DFT results

With DFT (PBEsol), we obtain for ZrGa2-type Al2Ti a ΔHf of -0.44 eV atom⁻¹.